| Formula | Space group | System | Functional | Remark | Result |
|---|---|---|---|---|---|
| CsLi2BiBr6 | R-3 | - | r2SCAN meta-GGA | - | cell volume per atom 37.3 Å^3/atom |
| NaO2F2 | C2/m | - | DFT-LDA | - | electronic density of states near the Fermi level (within about 0.2 eV) 0.369 states/eV per atom |
| CoNi2In3 | P4/mmm | - | PET-OMat-S (machine-learned potential) | without LO-TO splitting | highest Γ-point phonon frequency 182 cm^-1 |
| HfSnO4 | C2/c | +1.5% biaxial strain in the (100) plane | DFT (PBEsol) | - | elastic strain energy 6.284 meV atom⁻¹; avg. in-plane stress (+ = tension) 5.789 GPa |
| CaPbTe2 | Cmmm | - | HSE06 hybrid DFT | - | calculated band-gap energy 1.42 eV |
| VMo5Ni2 | P-4m2 | - | r2SCAN meta-GGA | - | electronic density of states near the Fermi level (within about 0.4 eV) 1.155 states/eV per atom; G_VRH 110.2 GPa; Hill Young's modulus EH 288.9 GPa; highest phonon frequency at q = 0 for the cell used in the calculation 304.2 cm^-1; energy relative to the composition-weighted average of V3Ni and Mo3Ni in their Pm-3n forms 3.126 meV atom⁻¹; Poisson's ratio from the Hill-averaged bulk and shear moduli 0.311 |
| Sr2ScBiO6 | R-3 | - | r2SCAN+D3(BJ)-ATM | - | εs 31.3 |
| CaMgPH | R-3m | - | r2SCAN meta-GGA | - | volumetric mass density 2.158 g/cc; mean distance to the closest neighbouring atom 2.262 Å; lattice constant a 4.196 Å; lattice parameter c 29.18 Å; average distance from the Mg site to its first coordination shell 1.894 Å |
| CsKLiInCl6 | P3m1 | - | r2SCAN+D3(BJ)-ATM | - | εs 9.9 |
| PbCdSn2Se4 | C2/m | - | PET-OMat-S (machine-learned potential) | - | min. optical phonon freq. at Γ (imag. as negative) 24.58 cm^-1 |
| MgSn8 | I4/mmm | - | DFT (PBEsol) | - | cell volume per atom 25.8 Å^3/atom |
| MoRuCu | I4mm | - | r2SCAN-L | - | electronic density of states near the Fermi level (within about 0.2 eV) 0.973 states/eV per atom; mean Fermi velocity ⟨vF⟩ 2.419 10⁵ m/s |
| Ba2CdSe2F2 | P-4m2 | - | PET-MAD-S 1.6 (machine-learned potential) | without LO-TO splitting | highest Γ-point phonon frequency 285 cm^-1 |
| TaNbP2 | Pmm2 | +0.75% biaxial strain in the (010) plane | HSE12s | - | electronic density of states near the Fermi level (within about 0.2 eV) 0.079 states/eV per atom; elastic strain energy 1.942 meV atom⁻¹; avg. in-plane stress (+ = tension) 2.631 GPa |
| La3Ga2 | I4/mmm | under biaxial strain of +3% in the (001) plane | DFT (PBEsol) | - | min. optical phonon freq. at Γ (imag. as negative) 41.89 cm^-1 |
| TiNb2Al9 | Fmmm | 5 GPa | r2SCAN+SOC | - | calculated band-gap energy 0.00 eV |